{"compound": "an O vacancy with added F near the interface of amorphous Al2O3 on amorphous InGaZn4O7", "system": "0.2 Å into the amorphous Al2O3 from interface 1", "method": "HISS", "remark": "one site in one model; shallow levels aren't counted", "stable charge q between the valence and conduction band edges of a-InGaZn₄O₇ [e]": 1}
{"compound": "V_O + 2 H near the a-HfO₂/a-InGaZn₄O₇ interface", "system": "1.8 Å into the amorphous InGaZn4O7 from interface 1", "method": "HISS", "remark": "one site in one model; shallow levels aren't counted; the passivant doesn't stay bonded at the defect", "stable charge q between the valence and conduction band edges of a-InGaZn₄O₇ [e]": 4}